Calculated properties

With r2SCAN meta-GGA, we obtain for a (001) slab of AuBiO$_2$ (P2$_1$/m, #11) (11.8 Å film) a surface energy γ of 0.2 J/m^2.

With DD-RSH-CAM, we obtain for a neutral vacancy on the Cr sublattice (VCr) in K$_2$Cr$_2$O$_7$ (C2/c, #15) (44-atom cell) a calculated largest eigenvalue gap in the neighborhood of the Fermi level of 4.713 eV, a calculated ε(lowest unoccupied) − ε(highest occupied) of 4.713 eV, a total spin magnetic moment of the cell of 6 Bohr magnetons and a maximum local spin moment of 1.776 Bohr magnetons.

Calculations on the (001) surface of PdGa (P213) (14.6 Å film) with DFT (PBEsol) yield a density of states N(E) averaged over approximately E$_F$ ± 0.2 eV of 0.274 states/eV per atom.

Calculations on neutral Ti on the Zn site (TiZn) in Ti$_4$Zn (I4/mmm, #139) (25-atom cell, Ti-rich) with r2SCAN meta-GGA yield a formation enthalpy of 0.8 eV.

With r2SCAN meta-GGA, we obtain for a (10$\bar{1}$0) slab of LiSnS$_2$ (R$\bar{3}$m, #166) (5.4 Å film) a surface energy γ of 0.4 J/m^2.

Calculations on a (110) slab of Sc$_2$HfGa (P4/mmm, #123) (4.5 Å film) with PET-MAD-S 1.6 (machine-learned potential) yield a surface energy γ of 1.2 J/m^2.

Calculations on a Cu atom occupying a Mn lattice site (CuMn) in CrMn$_2$Pt (P4/mmm, #123) (25% Cu) with HISS (remark: doubtful: the cell isn't fully relaxed) yield a density of states N(E) averaged over approximately E$_F$ ± 0.4 eV of 0.359 states/eV per atom, a spin polarization near the Fermi level of -23.33 %, a total spin magnetic moment of the cell of 22.69 Bohr magnetons and a maximum local spin moment of 4.544 Bohr magnetons.

With HSE06 hybrid DFT, we obtain for Y3Au2Zn3 (Cmcm) a density of states N(E) averaged over approximately E$_F$ ± 0.4 eV of 0.607 states/eV per atom.

With r2SCAN meta-GGA, we obtain for a (10$\bar{1}$1) slab of IrRhPd (P$\bar{3}$m1, #164) (9.2 Å film) a density of states N(E) averaged over approximately E$_F$ ± 0.2 eV of 1.361 states/eV per atom.

With r2SCAN meta-GGA, we obtain for TaNb$_3$C$_2$ (Pmn2$_1$, #31) a cell volume per atom of 14 Å³ per atom.

Calculations on Mn substituting for Mo in RbMo3S3 (P63/m) (16.7% Mn) with r²SCAN+rVV10 (remark: doubtful: the moment doesn't fit the electron count, so bands are partly filled on this k-mesh) yield a total spin magnetic moment of the cell of 1.333 Bohr magnetons and a maximum local spin moment of 2.600 Bohr magnetons.

Calculations on Mo substituting for Ru in Ru2CoNi2Al5 (P4/mmm) (1 in 8) with r2SCAN meta-GGA yield a density of states N(E) averaged over approximately E$_F$ ± 0.4 eV of 0.403 states/eV per atom, a spin polarization near the Fermi level of 8.61 % and a total spin magnetic moment of the cell of 4.521 Bohr magnetons.

Calculations on GaAl4P2Sb3 (Cm) with r²SCAN+rVV10 yield a calculated energy band gap of 1.1 eV.

With AM05, we obtain for MoRu$_3$Al$_2$ (P4/mmm, #123) a density of states N(E) averaged over approximately E$_F$ ± 0.4 eV of 0.637 states/eV per atom.

With DFT (PBEsol), we obtain for the (010) surface of SrPt2InSb (P21/m) (6.8 Å film) a surface energy γ of 0.9 J/m^2.

Calculations on a (110) slab of NaPSe$_3$ (C2/m, #12) (12.0 Å film) with HSEsol yield an E$_{vac}$ − E$_{VBM}$ of 6.2 eV.

Calculations on CrAs2 (Cmc21) with PET-OMat-S (machine-learned potential) (remark: without LO-TO splitting) yield an ω$_{max}$(Γ) of 288 cm⁻¹.

Calculations on a Fe atom occupying a Mg lattice site (FeMg) in akimotoite (MgSiO$_3$) (R$\bar{3}$, #148) (1 in 8) with DFT (PBEsol) yield a total spin magnetic moment of the cell of 4 Bohr magnetons and a maximum local spin moment of 3.364 Bohr magnetons.

Calculations on a film, in (001) orientation, of KHgSe (about 7 Å thick (on the ordered crystal's own axes), with Tl for the outermost K) with HSE06@PBE yield an E$_{vac}$ − E$_{VBM}$ of 4.5 eV.

With DFT-LDA, we obtain for a (010) slab of PdNiGe$_2$ (P2$_1$/m, #11) (7.0 Å film) (remark: doubtful: it includes the strain energy of another functional's geometry) a surface energy γ of 1.6 J/m^2.

Calculations on a film, in (10$\bar{1}$0) orientation, of LiTl$_2$TiCl$_6$ (about 12 Å thick (on the ordered crystal's own axes), with Br for the outermost Cl) with DFT (PBEsol) yield a WF of 4.1 eV.

With PET-MAD-S 1.6 (machine-learned potential), we obtain for Mg$_3$SnSe$_4$ (I$\bar{4}$2m, #121) a cell volume per atom of 29 Å³ per atom.

With r2SCAN meta-GGA, we obtain for Cs$_2$LiAgBr$_3$Cl (P4mm, #99) a hole eff. mass (directional harmonic avg.) of 1.092 m0 and a median energy of optical transitions of 9.105 eV.

With vdW-DF2, we obtain for antiperovskite Mn4N (Pm-3m) a density of states N(E) averaged over approximately E$_F$ ± 0.4 eV of 1.492 states/eV per atom, a spin polarization near the Fermi level of 22.46 % and a maximum local spin moment of 3.355 Bohr magnetons. Experimentally, Mn4N (Pm-3m) has an ordered moment of 0.9 μB (perovskite type, for Mn, Mn(f) site, antiparallel to Mn(e)).

With r²SCAN+rVV10, we obtain for cobalt on the platinum site in Zr2Pt2AlBi (No. 43) (1 in 8) an energy of substitution of 2.3 eV.

With DFT-LDA, we obtain for a sheet of BiTeSe4 (P-1) (2 layers) a calculated energy band gap of 0.0 eV.

Calculations on a La atom occupying a Ba lattice site (LaBa) in Ba$_2$CaS$_3$ (P$\bar{3}$m1, #164) (25% La) with r2SCAN meta-GGA (remark: doubtful) yield a total spin magnetic moment of the cell of 0.225 Bohr magnetons and a maximum local spin moment of 0.066 Bohr magnetons.

Calculations on a Pb atom occupying an Al lattice site (PbAl) (next to 1 Al and 11 Cu) in Cu$_8$Al$_3$ (C2/m, #12) (11.1% Pb) with r2SCAN meta-GGA yield a unit cell dimension a of 8.420 Å, a b-axis lattice constant of 3.510 Å, a c-axis lattice parameter of 9.623 Å, an average distance from the impurity site to the 12 nearest atoms of 2.721 Å and a ΔV/V (per-atom volumes) of 3.073 %.

With PET-OMat-S (machine-learned potential), we obtain for an In atom occupying a Mn lattice site (InMn) in MgMnHfSe$_4$ (Imma, #74) (1 in 4) an energy of substitution of 0.1 eV.

Calculations on Ba$_2$Ca$_3$Ag$_2$ (C2/m, #12) with r²SCAN+SOC yield an enthalpy of formation of -0.2 eV per atom.

With PET-MAD-S 1.6 (machine-learned potential), we obtain for BaPdAg$_2$ (R$\bar{3}$m, #166) a frequency of the lowest Γ-point optical mode (negative values denote imaginary frequencies) of 44.79 cm⁻¹.

Calculations on the (11-20) surface of BaHfAs2 (R-3m) (8.0 Å film) with HSE06 hybrid DFT yield an E$_{vac}$ − E$_{VBM}$ of 3.6 eV.